First-principles data

We ran RPBE on C transport along the Σ9 (221) symmetric [1-10]-tilt grain boundary in face-centered cubic Rh (remark: the same calculation in r2SCAN missed its lab check) and found that its migration barrier of the interstitial C (along [1-10]) is 0.46 eV and its migration barrier of the interstitial C (along [11-4]) is 1.66 eV.